DFT results

Compound & Case & Method & Remark & Ga 2p3/2 binding energy (referenced to the vacuum level of the adsorbate-free surface, calibrated to one measured line) [eV] \\
\hline
GaN(10-10), with one F on each top Ga and one H on each top N & surface Ga atom (bonded to 3 N, and to O of the adsorbate; 1.6 Å below the adsorbate-free surface's top heavy atom) beside reacted MoO2Cl2 (turned into Cl2FMoO2 (with F from the slab, on F and Ga)), surface coverage 1.01 nm⁻² & HSE06 ΔSCF on r2SCAN+rVV10 geometries & its lab check passed, but had no case like this; its calibration, in a metal, may not carry over; other products may be lower & 1123.97 \\